[r2SCAN+rVV10] rhombohedral Bi(0001) with a W(110) [Im-3m] overlayer, coincidence cell 3: ideal work of separation = 1.45 J/m², minimum interfacial distance = 2.78 Å, work function of W minus that of Bi = 0.820 eV
[r2SCAN+rVV10 with HSE06 band edges] Fd-3m YRh2(100) on Fm-3m MgS(100) (remark: this method failed a lab check: a barrier's change between two metals on one substrate): φBn = 0.715 eV, φBp = 3.12 eV